Calculated properties

crystal	case	theory	remark	EA [eV]
GeCrTe3	2D form, ε_biax = +2% in plane	GGA-PBE	-	4.6
PtMoSe3Te	2D form	r²SCAN	doubtful	5.3
InSbSe2Te	2D form	PBE0@PBE	doubtful	4.5
zirconium triselenide	2D form, ε_biax = +0.8% in plane	optB86b-vdW	-	5.0
GeSe	sheet, -1.5% biaxial strain in its plane	LDA	-	3.6
In3GaS4	2D form	r²SCAN	doubtful	4.3
AlBN2	sheet	PBE0@PBE	-	1.3
BiSbSeTe2	2D form, ε_biax = +4% in plane	rVV10	doubtful	5.3
WSSe	2D form, ε_biax = +2.4% in plane	GGA-PBE	doubtful	4.3
tin(II) sulfide	2D form	GGA-PBEsol	-	3.2
WMoS4	2D form, ε_biax = -0.75% in plane	TPSS	-	4.0
NiPO3	2D form	HSE	not the ground state	4.4